r2SCAN+rVV10 run on Fm-3m ErSb(100) on Fm-3m NiO(100) finished: shortest distance across = 2.32 Å, interface dipole = 0.601 eV
r2SCAN+rVV10 run on hexagonal NbN(10-10)/cubic CsPbCl3(100) interface finished: shortest distance across = 3.25 Å, interface dipole = 0.370 eV